- C₄H₁₄Cl₄HgN₂ (space group P2₁/c, no. 14): r²SCAN+rVV10 vibrational free energy (50 K) 218 meV/atom, vibrational free energy (100 K) 216 meV/atom, vibrational free energy (200 K) 207 meV/atom, vibrational free energy (298 K) 194 meV/atom, vibrational free energy (600 K) 132 meV/atom, vibrational free energy (1000 K) 14 meV/atom
- Tl2SnF6 (space group P-3m1): DFT-r2SCAN isochoric specific heat at 298 K 0.310 J/(g K)
- RbCd(NO₂)₃ (space group R3, no. 146): DFT-r2SCAN vibrational free energy (50 K) 82 meV/atom, vibrational free energy (100 K) 78 meV/atom, vibrational free energy (200 K) 63 meV/atom, vibrational free energy (298 K) 39 meV/atom, vibrational free energy (600 K) -67 meV/atom, vibrational free energy (1000 K) -260 meV/atom
- Sc₂SiTe (space group R3̄m, no. 166): DFT-r2SCAN plasma energy 2.4 eV, root mean square Fermi speed 0.58 ×10⁶ m/s, coupling weighted logarithmic mean phonon energy 22 meV, coupling weighted root mean square phonon energy 28 meV, lambda times mean square phonon energy 84 meV², phonon energy below which half of lambda lies 28 meV
- Tl₂PbCr₂O₈ (space group R3̄m, no. 166), positive charge carriers (holes): HSE06 with spin–orbit coupling highest power factor over relaxation time (300 K) 24 ×10¹⁰ W/(m K² s), highest power factor over relaxation time (600 K) 39 ×10¹⁰ W/(m K² s), highest power factor over relaxation time (900 K) 47 ×10¹⁰ W/(m K² s)
- TiCl3 (space group C2/c): r²SCAN+U+rVV10 rms displacement at 298 K (Ti, a) 0.116 Å, rms displacement at 298 K (Ti, b) 0.112 Å, rms displacement at 298 K (Ti, c) 0.137 Å, rms displacement at 298 K (Cl, a) 0.138 Å, rms displacement at 298 K (Cl, b) 0.135 Å, rms displacement at 298 K (Cl, c) 0.145 Å
- K₅La₄Si₄O₁₆F (space group I4̄, no. 82), positive charge carriers (holes): r²SCAN with spin–orbit coupling (remark: The holes are so heavy that they may hop rather than move in bands, which the calculation assumes) Seebeck coefficient at 600 K (doping 1e+18 per cm³) 849 μV/K, Seebeck coefficient at 600 K (doping 1e+19 per cm³) 650 μV/K, Seebeck coefficient at 600 K (doping 1e+20 per cm³) 452 μV/K, Seebeck coefficient at 600 K (doping 1e+21 per cm³) 255 μV/K
- Ca₂Sn₃O₈ (space group P6₃mc, no. 186), at 300 K: DFT-r2SCAN lattice thermal conductivity within one 100 nm grain (a) 4.8 W/(m K), lattice thermal conductivity within one 100 nm grain (b) 4.8 W/(m K), lattice thermal conductivity within one 100 nm grain (c) 2.4 W/(m K)
- In₄SnSe₈ (space group R3m, no. 160): r²SCAN+rVV10 rms displacement along one axis at 298 K (In) 0.138 Å, rms displacement along one axis at 298 K (Sn) 0.133 Å, rms displacement along one axis at 298 K (Se) 0.126 Å
- ZnInGaTe₂Se₂ (space group C2, no. 5): r²SCAN+rVV10 and r²SCAN elastic constant (C44) 30.9 GPa, elastic constant (C55) 14.6 GPa, elastic constant (C66) 28.1 GPa, elastic constant (C15) -0.2 GPa, elastic constant (C25) 0.1 GPa, elastic constant (C35) 0.9 GPa
- Nd₅Ir₂ (space group C2/c, no. 15): DFT-r2SCAN highest phonon energy 19 meV
- NbSe₂Cl₂ (space group P1̄, no. 2), at 300 K: r²SCAN+rVV10 median speed (heat carriers along the worst direction) 1.3 km/s, median lifetime (heat carriers along the worst direction) 46 ps
- SrAl₂Ge₂O₈ (space group P3̄, no. 147), conduction-band electrons: r²SCAN with spin–orbit coupling Seebeck coefficient at 900 K (doping 1e+18 per cm³) -534 μV/K, Seebeck coefficient at 900 K (doping 1e+19 per cm³) -337 μV/K, Seebeck coefficient at 900 K (doping 1e+20 per cm³) -155 μV/K
- Li₂C₂N₈·2H₂O (space group P1̄, no. 2), at 300 K: r²SCAN+rVV10 frequency below which heat is carried in 100 nm grains (50%) 75 cm-1, frequency below which heat is carried in 100 nm grains (90%) 164 cm-1
- MgCdTeSe (space group I2₁2₁2₁, no. 24), positive charge carriers (holes): HSE06 with spin–orbit coupling Seebeck coefficient at 600 K (doping 1e+18 per cm³) 601 μV/K, Seebeck coefficient at 600 K (doping 1e+19 per cm³) 406 μV/K, Seebeck coefficient at 600 K (doping 1e+20 per cm³) 234 μV/K, Seebeck coefficient at 600 K (doping 1e+21 per cm³) 112 μV/K
- ScNiGa₂ (space group Cmcm, no. 63): DFT-r2SCAN highest phonon frequency 279 cm-1, mean phonon frequency 178 cm-1, Debye temperature of the mean phonon frequency 342 K, widest phonon gap 0 cm-1, zero point energy 33.1 meV/atom, isochoric specific heat at 298 K 0.384 J/(g K)